Crystal & Space group & Functional & Result \\
\hline
monoclinic GeV₂Br₆ & No. 12 & r2SCAN+U+rVV10 & DOS effective mass m*_DOS (holes) 6.2 m₀; valence-band effective DOS at 300 K 3.9e+20 per cm³; spacing between the uppermost valence band and the next one of like spin 0.00 eV \\
orthorhombic AuPSe & No. 29 & r2SCAN+rVV10 & DOS effective mass m*_DOS (holes) 1.4 m₀; valence-band effective DOS at 300 K 4.2e+19 per cm³; ΔE(VB1–VB2) 0.37 eV \\
triclinic NaI·2H₂O & No. 2 & r2SCAN+rVV10 & DOS effective mass m*_DOS (holes) 14 m₀; valence-band effective DOS at 300 K 1.3e+21 per cm³; ΔE(VB1–VB2) 0.08 eV \\
monoclinic YbGeBr₄ & No. 10 & r2SCAN+rVV10 & DOS effective mass m*_DOS (holes) 30 m₀; valence-band effective DOS at 300 K 4.2e+21 per cm³; ΔE(VB1–VB2) 0.00 eV \\
monoclinic NaMnCl₄ & No. 15 & r2SCAN+U+rVV10 & DOS effective mass m*_DOS (holes) 5.6 m₀; valence-band effective DOS at 300 K 3.3e+20 per cm³; spacing between the uppermost valence band and the next one of like spin 0.01 eV \\
monoclinic LaPSe₄ & No. 11 & r2SCAN+rVV10 & DOS effective mass m*_DOS (holes) 3.8 m₀; valence-band effective DOS at 300 K 1.9e+20 per cm³; ΔE(VB1–VB2) 0.09 eV \\
triclinic VO(SeO₃)·H₂O & No. 2 & r2SCAN+U+rVV10 & DOS effective mass m*_DOS (holes) 17 m₀; valence-band effective DOS at 300 K 1.8e+21 per cm³; spacing between the uppermost valence band and the next one of like spin 0.12 eV \\
Pb2SnS2Cl2 & C2/m & r2SCAN+rVV10 & DOS effective mass m*_DOS (holes) 1.9 m₀; valence-band effective DOS at 300 K 6.8e+19 per cm³; ΔE(VB1–VB2) 1.08 eV \\
CuP15 & P-1 & r2SCAN+rVV10 & DOS effective mass m*_DOS (holes) 2.5 m₀; valence-band effective DOS at 300 K 9.9e+19 per cm³; ΔE(VB1–VB2) 0.02 eV \\
monoclinic MnSb₄S₇ & No. 12 & r2SCAN+rVV10 & DOS effective mass m*_DOS (holes) 1.9 m₀; valence-band effective DOS at 300 K 6.4e+19 per cm³; spacing between the uppermost valence band and the next one of like spin 0.04 eV \\
Pr(NH2SO3)3·2H2O & P-1 & r2SCAN+rVV10 & DOS effective mass m*_DOS (holes) 14 m₀; valence-band effective DOS at 300 K 1.4e+21 per cm³; ΔE(VB1–VB2) 0.01 eV \\
monoclinic AgPSe₄ & No. 15 & r2SCAN+rVV10 & DOS effective mass m*_DOS (holes) 0.67 m₀; valence-band effective DOS at 300 K 1.4e+19 per cm³; ΔE(VB1–VB2) 0.78 eV \\
orthorhombic ordered BiOI₀.₇₅Cl₀.₂₅ & No. 38 & r2SCAN+rVV10 & DOS effective mass m*_DOS (holes) 2.8 m₀; valence-band effective DOS at 300 K 1.2e+20 per cm³; ΔE(VB1–VB2) 0.12 eV \\
CdAsCl & P21/m & r2SCAN+rVV10 & DOS effective mass m*_DOS (holes) 1.2 m₀; valence-band effective DOS at 300 K 3.3e+19 per cm³; ΔE(VB1–VB2) 1.83 eV \\
orthorhombic InPaSe₃ & No. 63 & r2SCAN+rVV10 & DOS effective mass m*_DOS (holes) 1.3 m₀; valence-band effective DOS at 300 K 3.6e+19 per cm³; ΔE(VB1–VB2) 0.13 eV \\
orthorhombic Rb₂CuAlP₂ & No. 72 & r2SCAN+rVV10 & DOS effective mass m*_DOS (holes) 1.2 m₀; valence-band effective DOS at 300 K 3.2e+19 per cm³; ΔE(VB1–VB2) 0.22 eV \\
monoclinic lead metavanadate & No. 12 & r2SCAN+rVV10 & DOS effective mass m*_DOS (holes) 8.8 m₀; valence-band effective DOS at 300 K 6.5e+20 per cm³; ΔE(VB1–VB2) 0.03 eV \\
RbBr·H2O & Pmma & r2SCAN+rVV10 & DOS effective mass m*_DOS (holes) 3.9 m₀; valence-band effective DOS at 300 K 1.9e+20 per cm³; ΔE(VB1–VB2) 0.05 eV \\
monoclinic silicon ditelluride & No. 14 & r2SCAN+rVV10 & DOS effective mass m*_DOS (holes) 0.68 m₀; valence-band effective DOS at 300 K 1.4e+19 per cm³; ΔE(VB1–VB2) 0.17 eV \\
monoclinic NbMoS₄ & No. 6 & r2SCAN+rVV10 & DOS effective mass m*_DOS (holes) 4.7 m₀; valence-band effective DOS at 300 K 2.6e+20 per cm³; spacing between the uppermost valence band and the next one of like spin 0.07 eV \\
IrPSeS3 & C2/m & r2SCAN+rVV10 & DOS effective mass m*_DOS (holes) 2.4 m₀; valence-band effective DOS at 300 K 9.3e+19 per cm³; ΔE(VB1–VB2) 0.14 eV \\
BaBi2F12 & P1 & r2SCAN+rVV10 & DOS effective mass m*_DOS (holes) 17 m₀; valence-band effective DOS at 300 K 1.7e+21 per cm³; ΔE(VB1–VB2) 0.01 eV \\
monoclinic PmPaSe₄ & No. 12 & r2SCAN+rVV10 & DOS effective mass m*_DOS (holes) 0.69 m₀; valence-band effective DOS at 300 K 1.4e+19 per cm³; ΔE(VB1–VB2) 0.66 eV \\
ThSe2Cl2 & C2/m & r2SCAN+rVV10 & DOS effective mass m*_DOS (holes) 5.1 m₀; valence-band effective DOS at 300 K 2.9e+20 per cm³; ΔE(VB1–VB2) 0.58 eV \\